DFT results

With GGA-PBEsol, we obtain for VGa (space group Cmcm) (on the lattice of TaGa) a calculated E$_g$ of 0.00 eV. In the lab, unstrained VGa (phase not stated) shows a band gap of 0 eV (a metal, no gap).
With HSE06, we obtain for Mg$_4$Cu$_3$Ga (space group P4/mmm, No. 123) a N(E) within ~0.2 eV of E$_F$ of 0.281 states/eV per atom.
Calculations on Y$_2$InSi (space group Amm2, No. 38) with r²SCAN yield an E$_{form}$ of -0.74 eV/atom.
Calculations on NbSnS$_2$Se$_2$ (space group P-3m1, No. 164) (+1.2% (0001) biaxial strain) with r²SCAN yield a N(E) within ~0.2 eV of E$_F$ of 0.375 states/eV per atom.
Calculations on InAl2BN4 (space group P-42m) (+1% biaxial strain in the (001) plane) with CHGNet 0.3.0 (machine-learned potential) yield a ΔE vs. the undeformed cell of 1.327 meV/atom and a mean biaxial stress (tension positive) of 2.090 GPa.
Calculations on YTaGe (space group P4/nmm, No. 129) (using the YZrGe cell parameters) with HISS+SOC yield a calculated E$_g$ of 0.00 eV.
Calculations on NbTa$_2$Mo (space group F-43m, No. 216) with r²SCAN yield a density of 13.22 g/cc, an average nearest-neighbor distance of 2.822 Å, an a-axis length of 6.517 Å and a Ta-site bond length averaged over the 8 nearest neighbours of 2.822 Å.
Calculations on RbFeO$_6$Cl (space group P312, No. 149) with MACE-MPA-0 (machine-learned potential) yield a second-order elastic constant C$_{44}$ of 10.95 GPa, a polycrystalline Poisson's ratio ν (Hill average) of 0.317, an aggregate compressional wave velocity V$_P$ of 4.776 km s⁻¹, a transverse sound velocity v$_t$ of the polycrystalline aggregate of 2.471 km s⁻¹ and a Debye temperature Θ$_D$ from the average sound velocity of 325.9 K.
With GGA-PBEsol, we obtain for CaAs$_2$N$_4$ (space group Cc, No. 9) a bulk modulus B of 72 GPa.
Calculations on Ga$_3$In$_2$P$_4$Sb (space group Imm2, No. 44) with GGA-PBEsol yield an E$_{form}$ of -0.23 eV/atom.
Calculations on Cs$_2$NaZnF$_6$ (space group Fm-3m, No. 225) (pressurized to 4 GPa) with HSE06 yield a calculated E$_g$ of 0.00 eV.
Calculations on Tl$_2$HSBr (space group P4mm, No. 99) with LDA yield a cell volume per atom of 23.2 Å3/atom.
Calculations on Ba$_2$Zn$_2$SiSn (space group P-6m2, No. 187) with r²SCAN yield an a-axis length of 4.525 Å, a unit cell dimension c of 9.948 Å, a density of 5.197 g/cc and an average nearest-neighbor distance of 2.919 Å.
With r²SCAN, we obtain for Ir$_2$MnGa (space group P4/mmm, No. 123) (using the Ir$_2$ZnGa cell parameters) a lowest zone-center optical phonon frequency (negative if imaginary) of 110.6 cm^-1.
Calculations on Mn$_2$Fe$_2$HfZrSi$_4$ (space group C222, No. 21) ([010]–[001] shear strain: +3.6%) with HSE06 yield a calculated E$_g$ of 0.00 eV.
Calculations on HfVSnS6 (space group R3) with vdW-DF3-opt1 yield a N(E) within ~0.2 eV of E$_F$ of 0.338 states/eV per atom.
With PET-MAD-S 1.6 (machine-learned potential), we obtain for In$_5$N$_2$P$_2$As (space group R3m, No. 160) (+2.4% (0001) biaxial strain) (remark: without LO-TO splitting) a highest Γ-point phonon frequency of 538 cm^-1.
With LDA, we obtain for Sc$_2$AlGaN$_4$ (space group C2/m, No. 12) (+1.2% (001) biaxial strain) a ΔE vs. the undeformed cell of 3.407 meV/atom and a mean biaxial stress (tension positive) of 4.647 GPa.
With GGA-PBEsol, we obtain for Li2HgSnSSe3 (space group Cm) a density of 5.051 g/cc, an a-axis length of 8.217 Å, a b of 8.310 Å, a unit cell dimension c of 7.098 Å, a cell angle beta (conventional cell) of 125.2 ° and a Li-site bond length averaged over the 4 nearest neighbours of 2.480 Å.
With GGA-PBEsol, we obtain for InGa2AuAs4 (space group Pmm2) a N(E) within ~0.2 eV of E$_F$ of 0.325 states/eV per atom.
With PET-MAD-S 1.6 (machine-learned potential), we obtain for Ba2N2F (space group C2/c) (+2% biaxial strain in the (001) plane) a cell volume per atom of 22.0 Å3/atom.
With GGA-PBEsol, we obtain for BaLu$_2$O$_4$ (space group Cmcm, No. 63) (remark: without LO-TO splitting) a highest Γ-point phonon frequency of 590 cm^-1.
With SCAN+rVV10, we obtain for MgYIr$_2$Ga$_2$ (space group P-3m1, No. 164) (+2% (0001) biaxial strain) a N(E) within ~0.2 eV of E$_F$ of 0.324 states/eV per atom, a ΔE vs. the undeformed cell of 12.21 meV/atom and a mean biaxial stress (tension positive) of 5.939 GPa.
Calculations on Ru$_2$GaAl (space group P4/mmm, No. 123) with revTPSS yield an E$_{form}$ of -0.51 eV/atom.